Computed values

crystal; symmetry; case; method; result; expt.
Hf2Ir2Sn; P3m1; -; PBE; enthalpy of formation -0.76 eV per atom; -
Sn2SbSe2I3; Cmc21; -; HSE06; theoretical band gap E_g 1.39 eV; Sn2SbSe2I3 (phase not stated): band gap = 1.22 eV
BeP2O6; C2; -; PBEsol, harmonic; "softest optical mode frequency at q = 0 in GGA-PBEsol (negative if unstable) 127 cm-1; highest Γ-point phonon frequency without LO-TO splitting (PBEsol) 1306 cm-1; lowest phonon frequency at cell-doubling q-points (PBEsol, negative if imaginary) 38 cm-1; PBEsol frequency of the most unstable phonon mode (negative, or 0 if no mode is unstable) 0 cm-1; PBEsol highest phonon frequency ω_max 1324 cm-1; PBEsol mean phonon frequency ⟨ω⟩ 571 cm-1"; -
Ba2Cu2H5Br; P63/mmc; -; r2SCAN+rVV10; "crystallographic density D_x 4.42 g/cm³; signed distance to the hull of all other phases (positive above) 117 meV/atom; E_coh 3.19 eV per atom"; -
Y2Ir3Ga3; Im-3m; spin-unpolarized; r²SCAN; enthalpy of formation -0.71 eV per atom; -
Ba5PbP2; C2/c; no spin; r2SCAN+rVV10; average volume per atom 39.0 Å³ per atom; -
Na2MgC4; P42/nmc; -; PBEsol; enthalpy of formation 0.35 eV per atom; -
Li2SrTiO4; P3121; -; HSE06; magnetic moment per atom 0.00 Bohr magnetons per atom; -